Simulation summary

We ran ωB97X-D3(BJ) on gaseous Si(SH)3⁻ (singlet, anion of: tris(sulfanyl)silicon) and found that its minimum center–ligand bond length r(Si–S) is 2.230 Å, its maximum Si–S distance (central atom to ligand) is 2.247 Å, its smallest S–Si–S bond angle is 93 degrees and its maximum S-Si-S angle is 102 degrees.